First-principles data

DFT-HSE06 predicts that Fe on Zr's site in ZrTiO4 [P2/c] (remark: further charges may be stable) has a (4+/3+) thermodynamic transition level above the valence band edge of 0.66 eV, a (4+/3+) thermodynamic transition level below the conduction band edge of 4.08 eV, a (3+/−) thermodynamic transition level above the valence band edge of 0.93 eV, a (3+/−) thermodynamic transition level below the conduction band edge of 3.81 eV, a (−/2−) thermodynamic transition level above the valence band edge of 3.01 eV and a (−/2−) thermodynamic transition level below the conduction band edge of 1.73 eV.